[ωB97M-V//ωB97X-D3(BJ)] gas-phase dissociative electron attachment e⁻ + Sc(OEt)3 → Sc(OEt)2 + OEt⁻ (remark: not checked against measurements): thermochemical threshold energy at 0 K = 3.27 eV
[r2SCAN meta-GGA] amorphous In-Ga oxide (In:Ga = 2:1), O atom (neighbours Ga at 1.85 Å (which has 5 O), Ga at 2.05 Å (5 O), In at 2.18 Å (6 O), In at 2.29 Å (7 O)), defect-free, quenched sample 4 (remark: not checked against measurements; a learned potential made the glass): initial-state O 1s binding-energy shift (relative to its element's mean in the defect-free film) = 0.28 eV
[r²SCAN+rVV10] bare molybdenum (110) substrate, band of the antisymmetric deformation of CH3 bonded to C (8 modes per cell) at the reacting site after the step SiH3(NiPr2) → SiH3* + NiPr2*, simulation cell of 1.1 nm² (remark: not checked against measurements; the product may have lower forms): infrared intensity (per cell, field normal to the surface) = 20 km/mol
[TASK] Cu-on-Ga substitutional defect near the amorphous Al2O3/amorphous InGa3Zn2O8 heterointerface, a-InGa3Zn2O8 side, 0.4 Å from interface 1, site with 4 O nearest neighbors (remark: one site in one model; shallow levels aren't counted; includes a wider rearrangement of the stack; a broken-symmetry spin state; its depth differs with its charge): stable charge with the Fermi level at the VBM of amorphous InGa3Zn2O8 = 4 e, stable charge with the Fermi level at the CBM of amorphous InGa3Zn2O8 = -2 e
[RPBE//r²SCAN+rVV10] HCl-adsorbed GaAs(110) (surface density 4.4 HCl nm⁻², no preadsorbed species), removal of one surface atom as AsCl3(g), cell area 1.35 nm² (remark: not checked against measurements; an upper bound): removal energy (at the easiest site found, with any ligands taken from the surface) = 3.59 eV
[r2SCAN meta-GGA] manganese at the coincidence-site-lattice interface between copper (111) and tantalum-terminated rock-salt TaN(111), 0.72 nm² of interface per solute atom, surface cell ratio 13:9, relative rotation 13.9°, residual TaN strain -2.3% / -2.3% (remark: not checked against measurements; an idealized interface, with no sites tried inside the TaN; the partner has distorted): segregation energy from a substitutional site in bulk Cu (negative if bound) (most stable site) = -0.09 eV
[HSE06 on r²SCAN geometries] amorphous InGaZnO4 of low density (5.24 g/cm³), O atom (of a hydroxyl; neighbours Zn at 2.03 Å (which has 4 O), Zn at 2.12 Å (5 O), In at 2.37 Å (5 O); H at 0.968 Å; 0.97 Å from the defect) at interstitial H (charge -1; as a hydroxyl; nearest metals Zn at 2.5 Å, Zn at 2.6 Å, In at 2.8 Å, Ga at 2.9 Å and Zn at 3.1 Å) (remark: such values missed their lab check; a learned potential made the glass; the structure isn't a minimum in HSE06; metals trap two of the electrons, and in HSE06 such forms are almost never as stable as charge +1): quadrupole coupling C_Q of ¹⁷O = -6.34 MHz, field-gradient asymmetry η = 0.68
[binary-encounter-Bethe (BEB) theory on G0W0 levels//ωB97X-D3(BJ)] gaseous V(SMe)4, name: tetrakis(methanethiolato)vanadium (remark: not checked against measurements): total electron-impact ionization cross section at 70 eV = 33.7 Å², total electron-impact ionization cross section at 100 eV = 32.0 Å², total electron-impact ionization cross section at 200 eV = 24.5 Å², total electron-impact ionization cross section at 500 eV = 14.0 Å², total electron-impact ionization cross section at 1000 eV = 8.41 Å²
[transition-state theory on HSE06-D3(BJ) on r²SCAN+rVV10 geometries] one Br atom on freestanding graphene bearing a divacancy whose 4 pore-rim carbon atoms have been exchanged for O (remark: not checked against measurements; bonds of the sheet break open; the atom probably desorbs more easily than it passes; rough, by a factor of ten or more; no tunnelling): log10 of the rate of crossing the barrier through the sheet in s⁻¹ (from where it lands, 25 °C) = -43.2, log10 of the rate of crossing the barrier through the sheet in s⁻¹ (from where it lands, 400 °C) = -13.0
[rev-vdW-DF2] Ni(CH2CHCH2)Cp adsorbed on Ni/Si-terminated NiSi(010) (axes b < a < c): zero-point energy change on adsorption = -0.03 eV, net Bader charge on the adsorbate = -1.27 e, work function change on adsorption (one adsorbate per 1.16 nm²) = -1.13 eV
[RPBE + harmonic transition-state theory on rescaled rev-vdW-DF2 geometries and vibrations] inward diffusion of H at the Si-terminated MnP-type RhSi(011) surface, axes b < a < c, the most weakly bound atom of an adsorbed layer of 10.1 H atoms/nm² (8 per cell), with the others left on the surface, from its most stable site up to 2.15 Å deep to that 2.15 to 4.3 Å deep, no tunneling (remark: not checked against measurements): log10 of the rate constant in s⁻¹ (200 °C) = 7.7, log10 of the rate constant in s⁻¹ (300 °C) = 8.7, log10 of the rate constant in s⁻¹ (400 °C) = 9.4
[r²SCAN ΔSCF on r²SCAN+rVV10 geometries] ZnO(0001) (wurtzite, hydroxylated, 5.6 bridging OH/nm²), surface Zn atom (bonded to 3 O, and to N of the adsorbate; 1.1 Å below the adsorbate-free surface's top heavy atom; one of 2 alike) beside intact adsorbed Hf(NMe2)4, adsorbed at a surface density of 0.92 × 10¹⁴ per cm² (remark: its lab check passed, but had no case like this; the slab has an unscreened polarization field; the slab's own field lowers the top's lines by roughly 0.2 eV against the substrate's; its calibration, in a metal, may not carry over; a bond of the surface opens): core-level Zn 2p3/2 binding energy (from the vacuum level of the adsorbate-free surface, calibrated to one measured line) = 1024.15 eV
[HISS + transition-state theory with a kT/h prefactor] O vacancy close to the o-Hf0.5Zr0.5O2(100)/a-SiO2 heterointerface, 0.6 Å into the amorphous SiO2 from interface 1, total charge +2, reaction: H in the O vacancy + H on a nearby anion → the vacancy + H2 (remark: one path at one site in one model; more than one step, with one saddle converged; not checked against measurements): log10 of the zero-point-corrected forward rate per second (at 125 °C) = -14.4, log10 of the zero-point-corrected forward rate per second (at 400 °C) = -3.0
[PBEsol on HSE06 geometries] monoclinic HfO2 [#14], Ti_Hf-Mg_Hf pair, charge -1, spin 1/2, about C1 symmetry, nucleus: Ti with 7 O at 1.78 to 2.40 Å, part of the defect, 4.2 Å from the atom with the most spin (remark: not checked against measurements; this charge is never the stable one): quadrupole coupling eQVzz/h of ⁴⁷Ti = -22.0 MHz
[r2SCAN meta-GGA] H segregated at the Σ9 (114)[1-10] symmetric tilt grain boundary in fcc Cu, most favorable interstitial site, 1 solute per 1.08 nm² of boundary (remark: this method missed its lab check): segregation energy from an interstitial site in bulk Cu (negative if bound) = -0.11 eV
[DD-RSH-CAM] HfZrO4 [#65], Pt_Zr (remark: spin-orbit coupling matters here, and is left out; less sure for a partly filled d or f shell; a charge may not be stable): transition level above valence band (0/-1) = 3.86 eV, transition level below conduction band (0/-1) = 2.66 eV, transition level above valence band (-1/-2) = 4.01 eV, transition level below conduction band (-1/-2) = 2.51 eV